DFT results

- epsilon-titanium monoxide: DFT-PBEsol electronic DOS in a window of about ±0.4 eV centered on the Fermi energy 0.206 states/eV per atom
- HfMoC (P3m1), O substituting for C, 1 in 9: RPBE electronic DOS in a window of about ±0.4 eV centered on the Fermi energy 0.527 states/eV per atom